Calculated properties

Q: What does PET-OMat-S (machine-learned potential) give for the (1 1 0) surface plane of B2 nickel monoaluminide [Pm-3m, no. 221] (d_slab = 10.1 Å)?
A: The surface energy is 1.57 J/m2.

Q: What does DFT-PBEsol give for Cs2Li2BrCl3 [P-4m2, no. 115]?
A: The energy of formation is -1.90 eV/atom.

Q: What does DFT-PBEsol give for the (0001) surface plane of A-type gadolinium sesquioxide (d_slab = 17.5 Å)?
A: The electron affinity is 2.84 eV.
When Gd2O3 (Ia-3) is measured, the electron affinity is 2.5 eV.

Task: estimate the PBE+U result for BaCaCu4O4 [I-4m2].
Answer: mean electron mass 0.66 m_e

Task: estimate the PBE+D3(BJ) result for an atomically thin sheet of In2TeSe [R3m, no. 160] (2 monolayers) (remark: doubtful).
Answer: electron affinity 4.75 eV

Task: estimate the MACE-MPA-0 (machine-learned potential) result for a neutral hafnium monovacancy (V_Hf) (site 1 of 2) in hafnium zirconium nitride Hf3Zr2N5 [R-3m, no. 166] (30-atom cell, μi = μi(pure element)).
Answer: defect formation energy 2.31 eV

Task: estimate the WC result for Mn substituting for Sn in NbSnS2 [P63/mmc] (1 in 8) (remark: doubtful: it includes the strain energy of another functional's geometry).
Answer: substitution energy 1.12 eV

Q: What does PBE+D3(BJ) give for Sb2SSeI2 [P21/m, no. 11]?
A: The lattice constant a is 8.537 Å, the lattice constant b is 4.086 Å and the lattice constant c is 10.27 Å.

Q: What does DFT-PBEsol give for the gallium indium oxide GaInO3 [R32, no. 155]?
A: The density is 6.906 g/cm³, the mean distance to the nearest neighbour is 2.029 Å, the lattice constant a is 5.278 Å, the lattice constant c is 13.90 Å and the mean distance from In to its 6 nearest neighbours is 2.181 Å.

Task: estimate the DFT-r2SCAN result for the (11-20) surface plane of calcium zinc oxide CaZnO2 [R-3m, no. 166] (d_slab = 8.0 Å).
Answer: electron affinity 2.28 eV

Task: estimate the DFT-PBEsol result for a neutral titanium monovacancy (V_Ti) in hafnium zirconium titanium nitride HfZr2TiN4 [R3m, no. 160] (supercell size: 32 atoms).
Answer: mean outward shift of the defect site's first shell of neighbours 0.098 Å and largest shift of a host atom 0.103 Å

Task: estimate the HSE06@PBE result for the (1 1 0) surface plane of 3C-carborundum [F-43m, no. 216] (7.7 Å film with H-terminated surfaces).
Answer: ionization energy 5.71 eV